DFT results

The reaction Ru(tmm)(CO)3 → Ru(tmm)(CO)2* + CO (Ru(tmm)(CO)3 = tricarbonyl(trimethylenemethane)ruthenium) on aminated (001) surface of monoclinic HfO$_2$ with bridging NH$_2$ and OH densities of 3.8 and 3.8 nm⁻², respectively (1.06 nm² cell, gas at 10 Pa) was studied in transition-state theory on rev-vdW-DF2//r2SCAN+rVV10 (remark: this method missed its lab check on sticking probabilities; a lower path may exist; a lower, reacted state exists; the slab has a lower form), where its base-10 logarithm of the per-site net rate in s⁻¹ at 150 °C, assuming no competing reactions equals -14.9, its base-10 logarithm of the per-site net rate in s⁻¹ at 250 °C, assuming no competing reactions equals -12.0, its base-10 logarithm of the per-site net rate in s⁻¹ at 350 °C, assuming no competing reactions equals -10.0 and its base-10 logarithm of the per-site net rate in s⁻¹ at 450 °C, assuming no competing reactions equals -8.6.
The reaction [C6H6N]* + AlCl3 → Cl* + [C6H6N]AlCl2 at a full inhibitor layer of aniline (bound by aniline → C6H6N* + ½ H2; 5.4 per nm²) on bare Cu(111) (1.48 nm² cell, gas at 10 Pa) was studied in transition-state theory on r2SCAN+rVV10 (remark: not checked against measurements; a lower path may exist; a surface atom is drawn up, over an unknown barrier; an inhibitor lifts off the surface, over an unknown barrier; from a constrained structure, not a true saddle; includes a rearrangement of the surface; the final products' energy is unknown; with estimated vibrations), where its base-10 logarithm of the per-site net rate in s⁻¹ at 150 °C, assuming no competing reactions equals -24.3, its base-10 logarithm of the per-site net rate in s⁻¹ at 250 °C, assuming no competing reactions equals -19.5 and its base-10 logarithm of the per-site net rate in s⁻¹ at 350 °C, assuming no competing reactions equals -16.3.
The reaction O-[C3H9Si]* + Cu(hfac)2 → O-Cu(hfac)* + [C3H9Si]hfac (Cu(hfac)2 = bis(hexafluoroacetylacetonato)copper) at a full inhibitor layer of (dimethylamino)trimethylsilane (bound by SiMe3(NMe2) + H* → SiC3H9* + C2H7N; 2.8 per nm²) on amorphous SiO$_2$ with 4.1×10¹⁴ OH/cm² (1.45 nm² cell, gas at 10 Pa) was studied in transition-state theory on HSE06-D3(BJ)//r2SCAN+rVV10 (remark: not checked against measurements; crowded by its periodic images; one patch of a glass that a learned potential made; the slab has a lower form; with estimated vibrations), where its base-10 logarithm of the per-site net rate in s⁻¹ at 150 °C, assuming no competing reactions equals -27.9, its base-10 logarithm of the per-site net rate in s⁻¹ at 250 °C, assuming no competing reactions equals -23.2 and its base-10 logarithm of the per-site net rate in s⁻¹ at 350 °C, assuming no competing reactions equals -19.9.
The reaction MoO2(acac)2 → C10H13MoO6* + H* (by C-H scission, on the surface's metal atoms; MoO2(acac)2 = bis(acetylacetonato)dioxomolybdenum) at a full inhibitor layer of aniline (bound by aniline → C6H6N* + ½ H2; 4.5 per nm²) on clean (100)-oriented TiN surface (1.78 nm² cell, gas at 10 Pa) was studied in transition-state theory on optB88-vdW//r2SCAN+rVV10 (remark: not checked against measurements; from a constrained structure, not a true saddle; its electronic state is in doubt; the final products' energy is unknown; with estimated vibrations), where its base-10 logarithm of the per-site net rate in s⁻¹ at 150 °C, assuming no competing reactions equals -35.8, its base-10 logarithm of the per-site net rate in s⁻¹ at 250 °C, assuming no competing reactions equals -30.1 and its base-10 logarithm of the per-site net rate in s⁻¹ at 350 °C, assuming no competing reactions equals -26.1.
Within transition-state theory on optB88-vdW//r2SCAN+rVV10, the reaction [C4H9S]* + Mo(cht)(CO)3 → [C4H9S]Mo(cht)(CO)2* + CO (Mo(cht)(CO)3 = tricarbonyl(cycloheptatriene)molybdenum) at a full inhibitor layer of butanethiol (bound by BuSH → C4H9S* + ½ H2; 6.1 per nm²) on clean (110) facet of W (1.48 nm² cell, gas at 10 Pa) (remark: not checked against measurements; from a constrained structure, not a true saddle; its electronic state is in doubt; the final products' energy is unknown; with estimated vibrations) is found to have a base-10 logarithm of the per-site net rate in s⁻¹ at 150 °C, assuming no competing reactions of -93.1, a base-10 logarithm of the per-site net rate in s⁻¹ at 250 °C, assuming no competing reactions of -76.2 and a base-10 logarithm of the per-site net rate in s⁻¹ at 350 °C, assuming no competing reactions of -64.7.
Within transition-state theory on optB88-vdW//r2SCAN+rVV10, the reaction [C6H12BO2]* + Ru(EtCp)2 → EtCp* + [C6H12BO2]Ru(EtCp)* (Ru(EtCp)2 = bis(ethylcyclopentadienyl)ruthenium) at a full inhibitor layer of pinacolborane (bound by HBpin → BC6H12O2* + ½ H2; 2.5 per nm²) on bare Ru(0001) (1.57 nm² cell, gas at 10 Pa) (remark: not checked against measurements; from a constrained structure, not a true saddle; the final products' energy is unknown; with estimated vibrations) is found to have a base-10 logarithm of the per-site net rate in s⁻¹ at 150 °C, assuming no competing reactions of -67.4, a base-10 logarithm of the per-site net rate in s⁻¹ at 250 °C, assuming no competing reactions of -54.8 and a base-10 logarithm of the per-site net rate in s⁻¹ at 350 °C, assuming no competing reactions of -46.2.
Within transition-state theory on rev-vdW-DF2//r2SCAN+rVV10, the reaction Ru(dmbd)(CO)3 → Ru(dmbd)(CO)2* + CO (Ru(dmbd)(CO)3 = tricarbonyl(2,3-dimethylbutadiene)ruthenium) on Si(100)-2×1 fully covered by H–Si–Si–NH$_2$ dimers with the same orientation along the row (1.18 nm² cell, gas at 10 Pa) (remark: this method missed its lab check on sticking probabilities) is found to have a base-10 logarithm of the per-site net rate in s⁻¹ at 150 °C, assuming no competing reactions of -14.1, a base-10 logarithm of the per-site net rate in s⁻¹ at 250 °C, assuming no competing reactions of -11.6, a base-10 logarithm of the per-site net rate in s⁻¹ at 350 °C, assuming no competing reactions of -9.9 and a base-10 logarithm of the per-site net rate in s⁻¹ at 450 °C, assuming no competing reactions of -8.6.
Within transition-state theory on optB88-vdW//r2SCAN+rVV10, the reaction [C8H18O3P]* + MoO2Cl2 → Cl* + [C8H18O3P]MoO2Cl* at a full inhibitor layer of octylphosphonic acid (bound by OctPO3H2 → PC8H18O3* + ½ H2; 5.9 per nm²) on clean (110) facet of Mo (1.54 nm² cell, gas at 10 Pa) (remark: not checked against measurements; a structure isn't fully relaxed; from a constrained structure, not a true saddle; its electronic state is in doubt; the final products' energy is unknown; with estimated vibrations) is found to have a base-10 logarithm of the per-site net rate in s⁻¹ at 250 °C, assuming no competing reactions of -44.2, a base-10 logarithm of the per-site net rate in s⁻¹ at 400 °C, assuming no competing reactions of -34.6 and a base-10 logarithm of the per-site net rate in s⁻¹ at 550 °C, assuming no competing reactions of -28.5.
Within transition-state theory on optB88-vdW//r2SCAN+rVV10, the reaction [C4H7O]* + MoCl5 → Cl* + [C4H7O]MoCl4* at a full inhibitor layer of butanal (bound by butanal → C4H7O* + ½ H2; 6.1 per nm²), less one molecule per cell, on clean (0001) facet of Co (1.47 nm² cell, gas at 10 Pa) (remark: not checked against measurements; from a constrained structure, not a true saddle; the adsorbed precursor is ionized, so this holds only at about one per cell; the product can fall back, so it assumes a further step that takes 1 s; the reference layer relaxed to a lower form; the top may be a constrained point on the way into the layer; with estimated vibrations) is found to have a base-10 logarithm of the per-site net rate in s⁻¹ at 250 °C, assuming no competing reactions of -3.0, a base-10 logarithm of the per-site net rate in s⁻¹ at 400 °C, assuming no competing reactions of -5.4 and a base-10 logarithm of the per-site net rate in s⁻¹ at 550 °C, assuming no competing reactions of -7.0.
Within transition-state theory on ωB97M-V//r2SCAN+rVV10, the reaction N-H* + NiCp2 → N-Ni(C5H5)* + CpH (NiCp2 = bis(cyclopentadienyl)nickel) on a-Si$_3$N$_4$ with 4.3 NH$_2$/nm² and 4.3 NH/nm² (1.16 nm² cell, gas at 10 Pa) (remark: r2SCAN+rVV10 missed its lab check on sticking probabilities; a lower path may exist; a spin crossing wasn't calculated; its edge-sharing tetrahedra may be unusually reactive; one patch of a glass that a learned potential made; the slab has a lower form) is found to have a base-10 logarithm of the per-site net rate in s⁻¹ at 150 °C, assuming no competing reactions of -16.1, a base-10 logarithm of the per-site net rate in s⁻¹ at 250 °C, assuming no competing reactions of -13.5, a base-10 logarithm of the per-site net rate in s⁻¹ at 350 °C, assuming no competing reactions of -11.7 and a base-10 logarithm of the per-site net rate in s⁻¹ at 450 °C, assuming no competing reactions of -10.3.